Computed values

Formula & System & Functional & Remark & Result \\
\hline
tetragonal (P42/nmc) HfO2 with La on 6.25% of the cation sites and Ta on 6.25% of the cation sites & clamped to the polar phase's (001) plane at 0% biaxial strain, in its own lowest orientation, one quasi-random Hf28La2Ta2O64 cell & DFT (PBEsol) & the same calculation in r2SCAN+rVV10 missed its lab check; the tetragonal cell is distorted, and is tetragonal only on average & orientationally averaged static dielectric constant, clamped cell 31.5; static ε^S33 in the film frame, with the fourfold axis in the film plane 38.6; smallest principal value of εr^S (static) 19.7; intermediate principal static κ at fixed strain 34.3; largest eigenvalue of the static dielectric tensor at fixed strain 40.5 \\
perovskite phase of SrSnO₃ & (001)-oriented film under -1% biaxial strain, space group P21/m, pseudocubic axes with a ≤ b, single domain, 0 K, constant strain & DFT (PBEsol) & not checked against measurements & average static permittivity ⟨εs⟩ 16.5; out-of-plane static dielectric constant 17.3; static relative permittivity along the a axis 15.4; εb(0) 16.8; static εr along c 17.3 \\
tetragonal (P42/nmc) Hf₀.₅Zr₀.₅O₂ co-doped with 12.5 at.% In and 12.5 at.% Ta (cation basis) & cell and ions relaxed to zero stress, single Hf₁₂Zr₁₂In₄Ta₄O₆₄ SQS cell & DFT (LDA) & the same calculation in r2SCAN+rVV10 missed its lab check; the tetragonal cell is distorted, and is tetragonal only on average; linear only in small fields & orientationally averaged static dielectric constant, clamped cell 46.9; smallest principal value of εr^S (static) 19.6; intermediate principal static κ at fixed strain 55.1; largest eigenvalue of the static dielectric tensor at fixed strain 66.0 \\
O-deficient, Sr-doped monoclinic Hf₀.₅Zr₀.₅O₂ (P21/c), 3.12% of cation sites holding Sr and 1.56% of O sites empty for charge neutrality & epitaxially strained to the (001) plane of the polar phase at +1% biaxial strain, in its own lowest-energy orientation, single Zr₁₆Hf₁₅SrO₆₃ SQS & DFT (r2SCAN) & not checked against measurements & orientationally averaged static dielectric constant, clamped cell 19.9; static permittivity normal to the film at fixed strain, with its long axis along the film's normal and its twofold axis in the film's plane 16.7; one third of the trace of the optical dielectric tensor 4.68; smallest principal value of εr^S (static) 16.4; intermediate principal static κ at fixed strain 21.4; largest eigenvalue of the static dielectric tensor at fixed strain 21.9 \\